PBEsol gives the rock-salt phase of MgO ((001) film clamped to the lattice of NbN, space group I4/mmm, pseudocubic axes a ≤ b) (remark: the same calculation in PBEsol on the r2SCAN+rVV10 structure missed its lab check) an optical permittivity along a of 3.30, an optical permittivity along b of 3.30 and an optical permittivity along c of 3.15.
PBEsol (partly with r2SCAN force constants) + T-matrix and Boltzmann transport gives N substituting for O in rutile germanium oxide (neutral, 1 unpaired electron, 1e20 defects/cm³) (remark: the same calculation in r2SCAN missed its lab check; leaves out scattering by the defect's spin or reorientation) a lattice thermal conductivity at 300 K (perpendicular to c) of 35.9 W/(m K) and a lattice thermal conductivity at 300 K (along c) of 58.3 W/(m K).
B3LYP-D4/C-PCM gives the second transition state in the aqueous oxidation of the Si-C bond of SiF3-CH3 (a cluster model of a low-k organosilicate) by H2SO5 (3 further explicit waters, etchant at 1 mol/L, its parts already together, multistep oxidation; at this point: C-O forms, Si-C breaks, O-O breaks and H transfer) a Si-C distance (bond to the leaving group) of 2.021 Å and a magnitude of the imaginary frequency of 520 cm-1.
r2SCAN+rVV10 predicts that the reaction Ru(tmm)(CO)3 → Ru(tmm)(CO)2* + CO (Ru(tmm)(CO)3 = tricarbonyl(trimethylenemethane)ruthenium) at a full inhibitor layer of 3-hexyne (bound by hexyne + H* → C6H11*; 2.7 per nm²) on a-MoO3 with 4.1 OH/nm² (Mo native oxide model) (1.46 nm² cell) (remark: not checked against measurements; one patch of a glass that a learned potential made) has a reaction energy (from the separated reactants to the adsorbed products) of 1.15 eV and a reaction energy (from the separated reactants to the separated products) of 1.27 eV.
r2SCAN-D4//ωB97X-D3(BJ) gives H⁻ formation from gaseous Si2H6 by electron-induced ion-pair dissociation, leaving Si2H5⁺ (remark: not checked against measurements) a thermochemical threshold energy at 0 K of 10.76 eV.
HSE06 ΔSCF on r2SCAN geometries gives a random atom in amorphous In-Ga-O with In:Ga = 1:2 (defect-free) (remark: not checked against measurements; a learned potential made the glass) a core-level In 3d binding-energy shift (relative to its element's mean in the defect-free film, highest of 4 sites) of 0.39 eV, a scatter (1σ) of the core-level In 3d binding-energy shift (over 4 sites) of 0.23 eV, a core-level O 1s binding-energy shift (relative to its element's mean in the defect-free film, mean over 16 sites) of -0.03 eV, a core-level O 1s binding-energy shift (relative to its element's mean in the defect-free film, lowest of 16 sites) of -0.64 eV, a core-level O 1s binding-energy shift (relative to its element's mean in the defect-free film, highest of 16 sites) of 0.48 eV and a scatter (1σ) of the core-level O 1s binding-energy shift (over 16 sites) of 0.36 eV.
transition-state theory on HSE06-D3(BJ)//r2SCAN+rVV10 gives the reaction N-H* + MoO2Br2 → N-MoO2Br* + HBr at a full inhibitor layer of acetic acid (bound by AcOH + NH2* → C2H3O2* + NH3; 4.3 per nm²), less one molecule per cell, on a-Si3N4 slab terminated by NH2 (4.3 nm⁻²) and NH (4.3 nm⁻²) (1.16 nm² cell, gas at 10 Pa) (remark: not checked against measurements; its edge-sharing tetrahedra may be unusually reactive; one patch of a glass that a learned potential made; the slab has a lower form; with estimated vibrations) a Arrhenius activation energy of the reaction from the adsorbed state (400 °C) of 1.32 eV, a log10 of the rate constant of the reaction from the adsorbed state in s⁻¹ (400 °C) of 3.4, a log10 of the reverse rate constant in s⁻¹ (400 °C) of 11.2 and a log10 of the reaction probability per collision (400 °C) of -3.3.
RPBE predicts that Al vacancy in NiAl in Pm-3m (remark: the same calculation in r2SCAN missed its lab check on diffusion in compounds; its lowest form is Ni vacancy plus Ni on Al's site) has an effective formation energy (stoichiometric crystal at 300 °C) of 1.14 eV.